| formula | case | functional | remark | O Bader charge (ground state) [e] | Bader charge on core-ionised O, counting the hole's positive charge [e] |
|---|---|---|---|---|---|
| dried amorphous SiO2, with strained, exposed Si and 1.4 free OH per nm² | surface O atom (bonded to Si, and to Zr of the adsorbate; 0.8 Å below the adsorbate-free surface's top heavy atom) beside reacted ZrCl4 (split into Cl3Zr (on O) and Cl (on Si)), coverage 0.69 per nm² | r2SCAN on r2SCAN+rVV10 geometries | one small patch, and a learned potential made the glass; the surface is metastable, as it has a lower form; other products may be lower | -1.40 | -0.82 |